formula; symmetry; functional; result
ZrMnCoGe; F-43m, cubic; HSE06; calculated minimum direct energy gap 1.606 eV
BaPbSSe; R3m, rhombohedral; PBEsol; "cell parameter a 4.409 angstrom; c lattice constant 21.50 angstrom; ρ 6.269 g/cc; average distance from each atom to its closest neighbor 3.070 angstrom"